Simulation summary

- Sc<sub>5</sub>SiSe<sub>4</sub>, (100) surface slab, slab thickness ca. 9 Å, Miller indices {310} referred to the underlying cubic lattice: HSE12s (remark: doubtful) vacuum work function 2.96 eV
- AlPt<sub>6</sub>Y<sub>2</sub>, (001) surface slab, roughly 12 angstroms thick, using the ordered phase's crystallographic axes: DFT-HSE06 vacuum work function 4.60 eV